First-principles data

compound & space group & system & theory & result \\
\hline
ZrC & Fm-3m & in shear on (110) along [1-10], other stresses relaxed & r2SCAN & strain normal to the shear plane at 1.4% shear strain 0.0 %; strain normal to the shear plane at 3.5% shear strain 0.1 %; strain normal to the shear plane at 7% shear strain 0.5 %; strain normal to the shear plane at 10.5% shear strain 1.2 % \\
ZrN & Fm-3m & in shear on (111) along [-1-12], other stresses relaxed & r2SCAN & strain normal to the shear plane at 1.4% shear strain 0.0 %; strain normal to the shear plane at 3.5% shear strain 0.1 %; strain normal to the shear plane at 7% shear strain 0.4 %; strain normal to the shear plane at 10.5% shear strain 1.1 %; strain normal to the shear plane at 14% shear strain 2.0 %; strain normal to the shear plane at 17.5% shear strain 3.1 % \\
Mo2C & Pbcn & ζ-Fe2N-type structure, axes a < c < b, in shear on (010) along [100], other stresses relaxed & r2SCAN & strain normal to the shear plane at 1.4% shear strain 0.0 %; strain normal to the shear plane at 3.5% shear strain 0.0 %; strain normal to the shear plane at 7% shear strain 0.1 %; strain normal to the shear plane at 10.5% shear strain 0.2 %; strain normal to the shear plane at 14% shear strain 0.1 % \\
ZnS & P6_3mc & wurtzite structure, in shear on (0001) along [1-100], other stresses relaxed & r2SCAN & strain normal to the shear plane at 1.4% shear strain 0.0 %; strain normal to the shear plane at 3.5% shear strain 0.0 %; strain normal to the shear plane at 7% shear strain 0.0 %; strain normal to the shear plane at 10.5% shear strain 0.0 %; strain normal to the shear plane at 14% shear strain 0.0 %; strain normal to the shear plane at 17.5% shear strain -0.1 % \\
NiAl3 & Pnma & cementite-type structure, axes c < a < b, in shear on (110) along [001], other stresses relaxed & r2SCAN & strain normal to the shear plane at 13.1% shear strain 0.7 % \\
Ge3N4 & P63/m & β-Si3N4-type structure, in shear on (0001) along [-12-10], other stresses relaxed & r2SCAN & strain normal to the shear plane at 21% shear strain -2.0 %; strain normal to the shear plane at 24.5% shear strain -2.8 %; strain normal to the shear plane at 24.9% shear strain -3.0 % \\
Fe & Im-3m & in shear on (112) along [11-1], other stresses relaxed & PBEsol & strain normal to the shear plane at 1.4% shear strain -0.1 %; strain normal to the shear plane at 3.5% shear strain -0.3 %; strain normal to the shear plane at 7% shear strain -0.3 %; strain normal to the shear plane at 10.5% shear strain 0.0 %; strain normal to the shear plane at 14% shear strain 0.7 %; strain normal to the shear plane at 17.5% shear strain 1.4 % \\